Simulation summary

crystal & symmetry & system & theory & surface energy [J/m2] \\
\hline
BaTeS$_{3}$ & Pnma, orthorhombic & (100) surface & r²SCAN+rVV10 & 0.38 \\